Computed values

[r2SCAN+rVV10] B2 ScAg (1 1 0), 12.0 Å thick: work function = 3.78 eV
[AM05] BiSbSTe2, P at the Te position (P(Te)) (next to 2 Bi and 1 Sb) in a sheet, x_P = 25% (remark: doubtful): work function = 5.03 eV
[DFT-PBEsol] NiAuSn8 (0 1 0) (C222), 11.4 Å thick: work function = 4.04 eV
[DFT-PBE] L12 La3In (1 1 1) (Pm-3m), 11.7 Å thick: work function = 3.05 eV